Calculated properties

1. ordered Hf0.5Zr0.5O2 (Pc), substitutional manganese impurity at the hafnium site, polar orthorhombic phase, Hf and Zr in alternate (001) planes, charge -1, spin 2, about C1 symmetry, nucleus: O with 2 Zr at 1.97 to 2.09 Å and 1 Mn at 2.12 Å, 2.12 Å from the atom with the most spin: PBEsol on HSE06 geometries isotropic hyperfine interaction with the oxygen-17 nucleus -13.3 MHz, ¹⁷O anisotropic HFCC A_aniso (A∥ = A_iso + 2A_aniso) -2.70 MHz, ¹⁷O quadrupolar coupling constant CQ 1.21 MHz, Voronoi spin population of the atom 0.095 electrons